Simulation summary

Q: What does DFT-PBEsol give for In2Ga4Al6As3P9 (space group P1)?
A: The mean interatomic distance between phosphorus and its 4 nearest neighbouring atoms is 2.404 Å.

Q: What does DFT-PBEsol give for a (110) film of Zr2PtCu (about 9 Å thick)?
A: The work function φ is 3.79 eV.

Task: estimate the DFT-PBE result for a neutral C vacancy in TaC (space group I4/mmm) (under -1.6% of biaxial strain in the (001) plane, 32-atom cell, C-rich).
Answer: E_form 0.46 eV

Q: What does DFT-PBEsol give for CoPtPd4Ni2 (space group R3m) (remark: doubtful: the cell and its end members may not have kept one structure)?
A: The mixing energy relative to CoPd2Ni and PtPd2Ni in the R3m structure is 1.080 meV/atom.

Q: What does DFT-PBE give for Sc3TiN4 (space group Pm-3m)?
A: The DOS within ~0.4 eV of EF is 0.174 states/eV per atom.

Q: What does MACE-MPA-0 (machine-learned potential) give for CdSnO3 (space group C2/m)?
A: The E_f is -1.51 eV per atom.

Task: estimate the PBE+D3 result for the (11-20) surface of In4GaP3As2 (space group R3m) (8.3-Å-thick slab).
Answer: IP 5.10 eV

Task: estimate the EAM (force field) result for the (100) surface of η2-AlCu (8.8-Å-thick slab).
Answer: E_surf 1.20 J m-2

Task: estimate the DFT-PBE result for P substituting for Br in ScV2N2Br (space group P-6m2) (1 in 4).
Answer: DOS within ~0.4 eV of EF 0.703 states/eV per atom, electron spin polarization in an energy window around EF 7.15 %, net magnetic moment of the simulation cell (spin only) 2.019 Bohr magnetons and maximum site-projected spin moment 0.469 Bohr magnetons

Task: estimate the PW91 result for Al2AsN (space group P4/mmm) (remark: doubtful).
Answer: DOS within ~0.4 eV of EF 0.167 states/eV per atom

Task: estimate the HSE03 result for a sheet of Tl2O (space group R-3m) (4 layers).
Answer: calculated Eg 1.09 eV

Q: What does DFT-r2SCAN give for LiCaMg3B3N6 (space group R-3m)?
A: The ε(0) is 39.7.